DFT results

Calculations on the reaction F* + MoOCl4 → MoOFCl4* (bound by one of its O in the place of that F) on amorphous Al2O3 with 7.2 F per nm² (1.11 nm² cell) with optB88-vdW//r2SCAN+rVV10 (remark: not checked against measurements; one patch of a glass that a learned potential made; the slab has a lower form) yield a reaction energy with the products still adsorbed, referenced to the separated reactants of -0.76 eV. Calculations on CH3CH2CH2CH3(ads) → CH3CH2CH2CH2(ads) + H(ads) on the Mo(110) surface with optB88-vdW//rev-vdW-DF2 (remark: not checked against measurements) yield an energy change of the surface reaction, each species adsorbed on its own of -0.59 eV. Calculations on OH* dissociation to H* and O* on the Ru(10-11) surface with optB88-vdW//rev-vdW-DF2 (remark: not checked against measurements) yield an energy change of the surface reaction, each species adsorbed on its own of -0.55 eV. Calculations on CF3C(O)CC(CF)O(ads) → CF2C(O)CC(CF)O(ads) + F(ads) on the Cu(111) surface with optB88-vdW//rev-vdW-DF2 (remark: not checked against measurements) yield an energy change of the surface reaction, each species adsorbed on its own of 0.51 eV.